Calculated properties

At the LAK on r²SCAN geometries level, an O atom (bonded to 1 In and 2 Ga; 3.17 Å from the defect) at interstitial H (charge +1; as a hydroxyl; nearest metals In at 2.6 Å, In at 2.7 Å, Ga at 3.0 Å, Ga at 3.0 Å and Zn at 3.4 Å) in amorphous InGaZnO4 (remark: such values missed their lab check; a learned potential made the glass) shows a NQCC C_Q for ¹⁷O of 5.71 MHz.